Calculated properties

Crystal; Space group; Case; Functional; Remark; Result
H3PO4-assisted hydrolysis of the Si–N bond in the SiCN cluster model Si(CH3)2(NH2)-NHSiH3 in aqueous solution; -; microsolvated by 3 extra waters, 1 mol/L etchant, associative route; PBE0-D3(BJ)/SMD//B3LYP-D4; "this method missed its lab check; the change with temperature is unreliable; ωB97M-V's Si-N barriers are far below those from measured etch rates"; "log10 k (Eyring, per bond, k in s⁻¹, 80 °C, 1 M etchant) 6.2; log10 k (Eyring, per bond, k in s⁻¹, 160 °C, 1 M etchant) 7.2"
In-Zn-O in the amorphous phase (In:Zn at. ratio 1:1); -; "O atom (bonded to 2 In and 2 Zn; to 1 In and 2 Zn without the defect; 2.62 Å from the defect) at interstitial H (charge -1; as H on metal; nearest metals In at 1.8 Å, Zn at 2.3 Å, Zn at 2.6 Å, Zn at 2.7 Å and In at 3.2 Å)"; HSE06 on r2SCAN geometries; "such values missed their lab check; a learned potential made the glass; usually not the lowest form at this charge"; ¹⁷O C_Q 1.93 MHz
Cu; Fm-3m, cubic; Cl trapped at a vacancy, vacancies in thermal equilibrium, Cl2 partial pressure of 1 bar, neglecting compound formation; DFT (r2SCAN); not checked against measurements; "log10 of the chlorine solubility (atoms per host atom) at 100 °C -26.0; log10 of the chlorine solubility (atoms per host atom) at 400 °C -15.9; log10 of the chlorine solubility (atoms per host atom) at 800 °C -11.1"
amorphous InGaZnO4; -; "Zn atom (bonded to 4 O; to 5 O without the defect; 2.41 Å from the defect) at interstitial H (charge -1; as a hydroxyl; nearest metals Zn at 2.4 Å, Zn at 2.4 Å, Zn at 2.4 Å, Zn at 2.9 Å and Zn at 3.0 Å)"; DFT (r2SCAN); "not checked against measurements; a learned potential made the glass; metals trap two of the electrons, and in HSE06 such forms are almost never as stable as charge +1; includes a lasting rearrangement of the glass; without the cell's charged background, about 0.2 eV higher per unit of positive charge; with the core hole its sign may differ"; "initial-state chemical shift of the Zn 1s binding energy from its mean in the defect-free film 0.00 eV; initial-state Zn 1s core-level shift (CLS) from the same atom's binding energy in the pristine structure -0.17 eV"
HfO2/SiO2 on Si(001); -; "O atom (bonded to 2 Si at 1.59 to 1.65 Å with an angle of 136°; 2.7 Å from the defect's centre; 0.6 Å into the amorphous SiO2 from the SiO2/HfO2 interface nearest the channel's upper face) at an O vacancy (charge 0; 2.7 Å into the amorphous SiO2 from the SiO2/HfO2 interface nearest the channel's upper face) in a stack"; PBEsol ΔSCF on HSE06 geometries; "atoms' shifts narrowly missed their lab check; one small model of the interface"; "XPS binding-energy shift of O 1s from the same atom's defect-free value -0.31 eV; initial-state contribution to the O 1s core-level shift relative to the same atom without the defect -0.10 eV; screening part of the defect-induced O 1s core-level shift (same atom, with vs. without the defect) -0.21 eV"
hydrogenated amorphous silicon-carbon alloy (a-SiC:H) with 42 at.% H (model composition Si40C44H60); -; reaction Si-C + HF → Si-F + H-C of one molecule with one Si-C bond, one representative site: d(Si–C) = 1.95 Å, attacked Si neighbors 1 H + 3 C, leaving C neighbors 4 Si, ∠Si–C–Si = 108°, 109°, 110° from this bond; rev-vdW-DF2 on r2SCAN+rVV10 geometries; "the same calculation in r2SCAN+rVV10 missed its lab check on reaction energies; the glass is a bond-switching model"; reaction energy relative to the gas-phase molecule and the pristine glass (negative = exothermic) -0.58 eV
a-SiO2 (4.1 Si-CH3/nm²); -; "N atom (in a molecule with no bond to the surface; bonded to N and C) of intact adsorbed benzotriazole, coverage 0.69 × 10¹⁴ cm⁻²"; r2SCAN+rVV10; one small patch, and a learned potential made the glass; "d_N-N 1.29 Å; internuclear distance of the nitrogen-carbon bond 1.38 Å; vertical position with respect to the top non-H surface atom prior to adsorption -0.5 Å"
gas-phase dissociation tBuI → tBu + I; -; parent molecule: tert-butyl iodide; CCSD(T)//ωB97X-D3(BJ); not checked against measurements; bond strength (BDE, 0 K) 2.30 eV
adsorbed Co3 cluster on fully passivated Si(100)-(2×1) with one Si–NH2 and one Si–H bond per dimer and every NH2 on the same side of the dimer row; -; minimum-energy geometry found, adsorbate–surface reaction allowed; DFT-PBEsol; "the same calculation in r2SCAN+rVV10 missed its lab check; may include a change of the surface itself; an atom lies within the surface; it reacts with the surface, and a lower structure may well be missing"; "E/atom above the bulk metal 0.63 eV; Eb = (E_slab + n E_atom − E_cluster/slab)/n 5.19 eV"
Si2Cl6 adsorbed on Si-terminated t-MoSi2(112); -; -; detailed balance with unit sticking on rev-vdW-DF2; this method missed its lab check on binding energies; "log10 k_des (s⁻¹) at 200 °C 11.5; log10 k_des (s⁻¹) at 300 °C 12.3; log10 k_des (s⁻¹) at 400 °C 12.9"
two-atom system of uncharged O and Hf in free space; -; collision: head-on, energy: CM frame, electronic state: lowest found; scalar-relativistic Hartree-Fock; "not checked against measurements; lacks spin-orbit coupling, which matters here"; "turning-point distance for a collision energy of 1 eV 1.370 Å; turning-point distance for a collision energy of 3 eV 1.329 Å; turning-point distance for a collision energy of 10 eV 1.228 Å; turning-point distance for a collision energy of 30 eV 1.075 Å; turning-point distance for a collision energy of 100 eV 0.865 Å"
gaseous SbH2Cl; -; name: chlorodihydridoantimony; binary-encounter-Bethe (BEB) theory on Hartree-Fock orbitals with an ωB97M-V threshold; not checked against measurements; "maximum total electron ionization cross section σ_max 8.53 Å²; E(σ_max) for electron-impact ionization 60 eV"
MoBr2* → MoBr* + Br* on Mo(111); -; -; harmonic transition-state theory on rev-vdW-DF2; "this method missed its lab check on barriers; the saddle is mainly another motion than the bond's breaking"; "200 °C forward rate constant, log10(k/s⁻¹) 10.4; 300 °C forward rate constant, log10(k/s⁻¹) 10.8; 400 °C forward rate constant, log10(k/s⁻¹) 11.1; log10 of the backward rate constant in site⁻¹ s⁻¹ at 300 °C and unit coverages 9.2"
gaseous SnBr3I; -; name: tribromoiodotin; ωB97M-V without VV10//ωB97X-D3(BJ); not checked against measurements; rotationally averaged electronic polarisability in the static limit 20.8 Å^3
bare W(110); -; "reaction MoO2Cl2 → MoOCl2* + O* at a full inhibitor layer of acetylacetone (enol) (bound by Hacac → C5H7O2* + ½ H2; 2.7 per nm²), 1.48 nm² cell, gas at 10 Pa"; transition-state theory on r2SCAN+rVV10; "not checked against measurements; from a constrained structure, not a true saddle; the rate leaves out the wait in a deeper state, so may be far too fast; the top may be a constrained point on the way into the layer; with estimated vibrations"; "activation energy for reaction out of the adsorbed state from the Arrhenius equation at 400 °C 0.43 eV; log10 of the attempt frequency for reaction from the adsorbed state in s⁻¹ at 400 °C 12.2; decadic logarithm of the rate coefficient in s⁻¹ for reaction out of the adsorbed state at 400 °C 9.0; base-10 logarithm of the reverse rate coefficient in s⁻¹ at 400 °C -10.3; log10 of the reaction probability at 400 °C -3.7"
CH3CH(CH3)NH2/NiSi(010) (Ni/Si-terminated, axis convention b < a < c); -; -; optB88-vdW//rev-vdW-DF2; the same calculation in rev-vdW-DF2 missed its lab check; "surface binding energy of the adsorbate, Eb (negative if bound) -1.56 eV; formation energy E_f with respect to gaseous CH4, NH3 and H2 0.52 eV"
reaction TiCl4* + Si* → TiCl3* + SiCl* on Si-terminated C49-TiSi2(021) (axes a < c < b); -; -; harmonic transition-state theory on r2SCAN+rVV10//rev-vdW-DF2; "the same calculation in rev-vdW-DF2 missed its lab check on barriers; the barrier may be too low, as DFT didn't follow the whole path; DFT didn't follow the whole path"; "log10(kf/s⁻¹) at 200 °C, per site at unit coverages 8.0; log10(kf/s⁻¹) at 300 °C, per site at unit coverages 8.6; log10(kf/s⁻¹) at 400 °C, per site at unit coverages 9.0"
PtAl; P213; interstitial Pt; RPBE; the same calculation in r2SCAN missed its lab check on diffusion in compounds; "diffusion barrier 0.88 eV; activation energy for diffusion (formation + migration), stoichiometric crystal at 300 °C 4.57 eV"
antiparallel bilayer of SnSe2 on GaSe sliding from AbbA BaC to AbbA CbA stacking; -; bottom-up stacking notation, uppercase anions, strained into a commensurate 1×1 cell; optB86b-vdW; not checked against measurements; "a 3.800 Å; change in the electrostatic potential step (top vacuum minus bottom vacuum) 10.6 mV; switchable 2D polarisation (half the magnitude of the change in vertical dipole per unit area) 0.047 pC/m"
HfO2 in the monoclinic P21/c phase, V substituting on 6.25% of cation sites and N on 3.12% of anion sites; -; zero stress, one Hf30V2O62N2 special quasirandom structure (SQS); DFT-PBEsol; -; "mean static k value at fixed strain 19.3; minimum principal static dielectric constant (clamped, constant strain) 16.4; intermediate principal clamped static permittivity ε^S 20.6; maximum principal value of the clamped static dielectric tensor (constant strain) 20.8"
SiClI2 on the Si-terminated (110) surface of Mo3Si; -; -; r2SCAN+rVV10//rev-vdW-DF2; the same calculation in rev-vdW-DF2 missed its lab check; formation energy referenced to gas-phase HCl, SiH4, HI and H2 -4.30 eV
reaction 1/2 [CoCl2]2(g) + 6 SiH2I2(g) → CoSi2(s) + 3 SiI4(g) + SiCl2(g) + 6 H2(g); -; -; ωB97M(2) with measured sublimation enthalpies and rev-vdW-DF2's formation energy of the solid; the same calculation in ωB97M-V missed its lab check; reaction enthalpy ΔH at T = 298 K -1.90 eV
pyrrole adsorbed on β-Si3N4(0001) with 6.0 NH2 and 6.0 NH per nm²; -; coverage 0.67 per nm², intact; r2SCAN+rVV10; -; "minimum H···N distance of the N–H···N hydrogen bonds donated by the adsorbate 2.16 Å; largest adsorption-induced change in N-H bond length 0.011 Å"
bare AlN(10-10); -; "C atom (in C3H9Si; bonded to 3 H and Si, and to Al of the surface) of reacted SiMe4 (split into C3H9Si (on Al and N) and CH3 (on Al)), coverage 1.08 per nm²"; HSE06 ΔSCF on r2SCAN+rVV10 geometries; "its lab check passed, but had no case like this; other products may be lower"; EB(C 1s) (adsorbate-free surface E_vac = 0, calibrated to one experimental line) 289.83 eV
the gas-phase reaction CH2C(OH)CHCO → CH2CCCO + H2O; -; -; transition-state theory on ωB97M-V//PBE0-D3(BJ) with Lindemann falloff; this method missed its lab check on main-group rates; log10 of the rate coefficient in s⁻¹ at 300 °C with N2 as bath gas at 100 Pa -11.0
hydroxylated m-ZrO2(-111) surface (4.5 bridging OH/nm²); -; reaction Hf(MeCp)2Me2 → Hf(MeCp)2Me* + Me* (Hf(MeCp)2Me2 = dimethylbis(methylcyclopentadienyl)hafnium), A = 1.33 nm² per cell; r2SCAN+rVV10; this method missed its lab check on barriers; "Ea from the adsorbed state 0.62 eV; apparent barrier (transition state vs. separated reactants) -0.50 eV"
Pd2B; Pnnm, orthorhombic; r2SCAN-optimized geometry with lattice parameters c < a < b; PBEsol + Boltzmann transport with a constant mean free path; "the same calculation in r2SCAN missed its lab check; so anisotropic that a polycrystal's value can lie far from the mean"; "1/(e·abs(mean RH)) at 295 K 8.39 ×10²² cm⁻³; Hall mobility at 295 K divided by the mean free path in nm 0.628 cm² V⁻¹ s⁻¹"
gaseous TiCl3(SMe); -; name: trichloro(methanethiolato)titanium; ωB97X-D3(BJ); -; "shortest centre–ligand Ti–Cl bond distance 2.160 Å; longest Ti–Cl distance from the central atom to a ligand 2.181 Å; Ti–S separation 2.212 Å; min ∠Cl-Ti-Cl 110 °; θ_max(Cl–Ti–Cl) 113 °; smallest angle between Ti–Cl and Ti–S bonds at the same Ti atom 105 °"
hexagonal La2O3; -; nearest-neighbor V_O–V_O pair, charge -3, spin 3/2, on the O site with 4 La at a mean 2.39 Å and the O site with 4 La at a mean 2.39 Å, about C2h symmetry, nucleus: O with 4 La at 2.31 to 2.42 Å, 2.4 Å from the atom with the most spin, mean of 4 alike; hybrid DFT (HSE06); the ground state is unsure; "¹⁷O principal hyperfine coupling constant (smallest in magnitude) 0.91 MHz; oxygen-17 hyperfine interaction tensor eigenvalue with the middle absolute value -1.32 MHz; principal component of A(¹⁷O) with the largest absolute value -3.27 MHz; core-polarisation term of the isotropic ¹⁷O HFCC 1.35 MHz"
decomposition of surface-bound H2 to 2 surface-bound hydrogen atoms on Ru(0001) already carrying 7.9 H per nm²; -; in-plane cell area 1.02 nm²; RPBE//rev-vdW-DF2; not checked against measurements; ΔE_rxn (species adsorbed separately) -0.62 eV
zinc blende Si0.5Ge0.5; -; Ta_Si, ordered alloy, total magnetic moment 0 μB for q = +1 and 1 μB for q = 0, metastable configuration for q = +1; DD-r2SCAN; such values missed their lab check; "E_rel (q = +1, from the q = 0 geometry) 0.03 eV; electron–phonon coupling strength (Huang–Rhys factor) in charge state +1, from the geometry of charge state 0 1.6; effective harmonic phonon energy of the q = +1 potential energy curve in the +1/0 configuration coordinate diagram 20 meV; E_rel (q = 0, from the q = +1 geometry) 0.03 eV; electron–phonon coupling strength (Huang–Rhys factor) in charge state 0, from the geometry of charge state +1 1.5; effective harmonic phonon energy of the q = 0 potential energy curve in the +1/0 configuration coordinate diagram 20 meV"
Rh(CH3C(O)CHC(CH2)O)(acac)2 adsorbed on Rh(111); -; acac: acetylacetonate; rev-vdW-DF2; -; "Bader charge on the adsorbate (net) -1.34 e; adsorbate-induced work function change, one adsorbate per 1.57 nm² -1.23 eV; upper end of the adsorbate's harmonic vibrational spectrum 3082 cm-1"